First-principles data

Compound  System  Method  Remark  A$_{iso}$(¹¹⁵In) [MHz]  ¹¹⁵In hyperfine coupling tensor principal component (smallest in magnitude) [MHz]  ¹¹⁵In hyperfine coupling tensor principal component (intermediate in magnitude) [MHz]  ¹¹⁵In hyperfine interaction along the principal axis of strongest coupling [MHz]
amorphous ternary oxide containing indium and gallium in a mole ratio of 1 to 2  In atom (neighbours O at 2.08, 2.12, 2.12, 2.17 and 2.33 Å; nearest metal In at 3.18 Å; 2.23 Å from the defect) at an O vacancy with one H 3.7 Å away (charge 0; as H on metal; the missing O was bonded to 3 Ga; the metals nearest to the vacant site are Ga at 1.7 Å, In at 2.2 Å, In at 2.3 Å, In at 3.0 Å and Ga at 3.4 Å)  r2SCAN  not checked against measurements; a learned potential made the glass; this method's Ga and In couplings were 30 to 70% too small in two measured radicals; the isotropic part lacks core polarization; this form is never the stable one in HSE06  372  351  353  411
non-crystalline In–Ga–Zn oxide with [In]:[Ga]:[Zn] = 3:1:1  In atom (neighbours O at 2.14, 2.15, 2.21, 2.26, 2.27 and 2.31 Å; nearest metal Ga at 3.21 Å; 4.72 Å from the defect) at an O vacancy holding one H (charge 0; as H on metal; the missing O was bonded to 3 In; nearest metals In at 2.0 Å, In at 2.1 Å, In at 2.1 Å, Ga at 3.5 Å and In at 3.8 Å)  LAK on r2SCAN geometries  not checked against measurements; a learned potential made the glass; it may ionize in a larger cell; the isotropic part lacks core polarization; this form is never the stable one in HSE06  91.0  89.0  89.0  96.0
amorphous ternary oxide containing indium and zinc in a mole ratio of 1 to 1  In atom (neighbours O at 2.07, 2.15, 2.22 and 2.23 Å; nearest metal Zn at 3.12 Å; 2.8 Å from the defect) with the most spin in its sphere at an O vacancy holding one H (charge 0; as H on metal; the missing O was bonded to 3 In; nearest metals In at 2.0 Å, In at 2.3 Å, Zn at 2.8 Å, In at 2.8 Å and Zn at 3.2 Å)  HSE06 on r2SCAN geometries  not checked against measurements; a learned potential made the glass; it may ionize in a larger cell; this method's Ga and In couplings were 30 to 70% too small in two measured radicals; the isotropic part lacks core polarization; this form is never the stable one in HSE06  3218  3146  3158  3349
amorphous ternary oxide containing indium and zinc in a mole ratio of 1 to 3  In atom (neighbours O at 2.10, 2.19, 2.20, 2.21 and 2.37 Å; nearest metal Zn at 3.02 Å; 2.1 Å from the defect) at an O vacancy holding one H (charge 0; as H on metal; the missing O was bonded to 1 In and 3 Zn; nearest metals Zn at 1.6 Å, In at 2.1 Å, Zn at 2.1 Å, Zn at 2.1 Å and Zn at 3.1 Å)  HSE06 on r2SCAN geometries  not checked against measurements; a learned potential made the glass; it may ionize in a larger cell; this method's Ga and In couplings were 30 to 70% too small in two measured radicals; the isotropic part lacks core polarization; this form is never the stable one in HSE06  937  906  909  997
amorphous In-Ga-Zn oxide (In:Ga:Zn = 5:1:6)  In atom (neighbours O at 2.06, 2.08, 2.11 and 2.26 Å; nearest metal In at 2.97 Å; 1.98 Å from the defect) at an O vacancy holding one H (charge 0; as H on metal; the missing O was bonded to 2 In and 2 Zn; nearest metals Zn at 1.9 Å, In at 2.0 Å, In at 2.0 Å, Zn at 2.3 Å and Zn at 3.1 Å)  r2SCAN  not checked against measurements; a learned potential made the glass; it may ionize in a larger cell; this method's Ga and In couplings were 30 to 70% too small in two measured radicals; the isotropic part lacks core polarization; this form is never the stable one in HSE06  301  286  287  330
non-crystalline In–Ga–Zn oxide with [In]:[Ga]:[Zn] = 10:1:1  In atom (neighbours O at 2.05, 2.10, 2.12 and 2.16 Å; nearest metal In at 3.13 Å; 2.19 Å from the defect) at an O vacancy (charge +1; the missing O was bonded to 3 In; nearest metals In at 2.2 Å, In at 2.3 Å, In at 2.8 Å, Zn at 3.6 Å and In at 3.7 Å)  HSE06 on r2SCAN geometries  not checked against measurements; a learned potential made the glass; it may ionize in a larger cell; this method's Ga and In couplings were 30 to 70% too small in two measured radicals; the isotropic part lacks core polarization; this form is never the stable one in HSE06  1003  971  973  1066
am-In$_2$O$_3$  In atom (neighbours O at 2.11, 2.14, 2.14, 2.19 and 2.35 Å; nearest metal In at 3.09 Å; 2.5 Å from the defect) at an O vacancy holding one H (charge 0; as H on metal; the missing O was bonded to 4 In; nearest metals In at 2.4 Å, In at 2.5 Å, In at 2.5 Å, In at 2.5 Å and In at 2.6 Å)  r2SCAN  not checked against measurements; a learned potential made the glass; it may ionize in a larger cell; this method's Ga and In couplings were 30 to 70% too small in two measured radicals; the isotropic part lacks core polarization; this form is never the stable one in HSE06  491  462  464  546
amorphous In-Ga-Zn oxide (In:Ga:Zn = 1:4:1)  In atom (neighbours O at 2.08, 2.11, 2.12, 2.16 and 2.16 Å; nearest metal Ga at 3.10 Å; 5.75 Å from the defect) at an O vacancy holding one H (charge 0; as H on metal; the missing O was bonded to 1 In, 1 Ga and 1 Zn; nearest metals In at 1.9 Å, Ga at 1.9 Å, Zn at 2.3 Å, Ga at 3.5 Å and Ga at 3.7 Å)  r2SCAN  not checked against measurements; a learned potential made the glass; it may ionize in a larger cell; this method's Ga and In couplings were 30 to 70% too small in two measured radicals; the isotropic part lacks core polarization; this form is never the stable one in HSE06  339  336  336  345
non-crystalline In–Ga–Zn oxide with [In]:[Ga]:[Zn] = 1:1:2  In atom (neighbours O at 2.07, 2.15, 2.18, 2.22, 2.23 and 2.33 Å; nearest metal Zn at 2.99 Å; 4.77 Å from the defect) at an O vacancy holding one H (charge 0; as H on metal; the missing O was bonded to 2 In and 2 Zn; nearest metals In at 2.0 Å, Zn at 2.1 Å, In at 2.2 Å, Zn at 2.2 Å and Zn at 3.5 Å)  HSE06 on r2SCAN geometries  not checked against measurements; a learned potential made the glass; this method's Ga and In couplings were 30 to 70% too small in two measured radicals; the isotropic part lacks core polarization; this form is never the stable one in HSE06  59.6  59.0  59.3  60.6
amorphous ternary oxide containing indium and gallium in a mole ratio of 1 to 1  In atom (neighbours O at 2.01, 2.06, 2.09, 2.27 and 2.54 Å; nearest metal Ga at 3.30 Å; 3.92 Å from the defect) at an O vacancy with one H 3.2 Å away (charge 0; as H on metal; the missing O was bonded to 1 In and 2 Ga; the metals nearest to the vacant site are In at 1.6 Å, Ga at 2.0 Å, Ga at 2.7 Å, Ga at 3.5 Å and In at 3.7 Å)  r2SCAN  not checked against measurements; a learned potential made the glass; this method's Ga and In couplings were 30 to 70% too small in two measured radicals; the isotropic part lacks core polarization; this form is never the stable one in HSE06  66.0  63.9  64.2  70.0
amorphous In-Ga oxide (In:Ga = 1:5)  In atom (neighbours O at 2.01, 2.05, 2.12, 2.14 and 2.35 Å; nearest metal Ga at 2.99 Å; 5.05 Å from the defect) at an O vacancy with one H 3.1 Å away (charge 0; as a hydroxyl; the missing O was bonded to 1 In and 2 Ga; the metals nearest to the vacant site are Ga at 1.5 Å, Ga at 1.5 Å, Ga at 3.0 Å, In at 3.0 Å and In at 3.4 Å)  LAK on r2SCAN geometries  not checked against measurements; a learned potential made the glass; the isotropic part lacks core polarization; this form is never the stable one in HSE06  220  218  220  222
a-InGaZnO$_4$ (low density, 5.53 g/cc)  In atom (neighbours O at 2.07, 2.13, 2.13, 2.14 and 2.20 Å; nearest metal In at 3.21 Å; 2.72 Å from the defect) at an O vacancy with one H 2.6 Å away (charge 0; as H on metal; the missing O was bonded to 4 In; the metals nearest to the vacant site are In at 2.1 Å, In at 2.2 Å, In at 2.6 Å, In at 2.7 Å and Ga at 3.6 Å)  HSE06 on r2SCAN geometries  not checked against measurements; a learned potential made the glass; this method's Ga and In couplings were 30 to 70% too small in two measured radicals; the isotropic part lacks core polarization; this form is never the stable one in HSE06  -16.1  -15.8  -16.1  -16.5
non-crystalline In–Ga–Zn oxide with [In]:[Ga]:[Zn] = 1:3:6  In atom (neighbours O at 2.08, 2.21, 2.23, 2.24, 2.25 and 2.25 Å; nearest metal Zn at 3.08 Å; 5.99 Å from the defect) at an O vacancy holding one H (charge 0; as H on metal; the missing O was bonded to 1 In, 1 Ga and 2 Zn; nearest metals Ga at 1.9 Å, Zn at 2.0 Å, Zn at 2.3 Å, In at 2.8 Å and Ga at 3.6 Å)  HSE06 on r2SCAN geometries  not checked against measurements; a learned potential made the glass; it may ionize in a larger cell; this method's Ga and In couplings were 30 to 70% too small in two measured radicals; the isotropic part lacks core polarization; this form is never the stable one in HSE06  45.5  45.1  45.3  46.0
non-crystalline In–Ga–Zn oxide with [In]:[Ga]:[Zn] = 1:2:1  In atom (neighbours O at 2.10, 2.15, 2.15, 2.18, 2.20 and 2.27 Å; nearest metal In at 3.17 Å; 4.59 Å from the defect) at an O vacancy holding one H (charge 0; as H on metal; the missing O was bonded to 1 In, 2 Ga and 1 Zn; nearest metals Ga at 1.8 Å, In at 1.9 Å, Zn at 2.6 Å, Ga at 2.6 Å and In at 3.6 Å)  HSE06 on r2SCAN geometries  not checked against measurements; a learned potential made the glass; this method's Ga and In couplings were 30 to 70% too small in two measured radicals; the isotropic part lacks core polarization; this form is never the stable one in HSE06  80.2  77.0  77.4  86.2